Calculated properties

We ran LAK on r²SCAN geometries on an O atom (bonded to 1 In and 2 Ga; 3.34 Å from the defect) at interstitial H (charge -1; as H on metal; nearest metals Ga at 1.5 Å, Ga at 2.6 Å, Ga at 2.6 Å, In at 2.9 Å and Zn at 3.2 Å) in a-InGaZnO (In:Ga:Zn = 1:4:1) (remark: such values missed their lab check; a learned potential made the glass; usually not the lowest form at this charge; includes a lasting rearrangement of the glass) and found that its ¹⁷O quadrupole coupling C_Q (eQV_zz/h) is 3.33 MHz.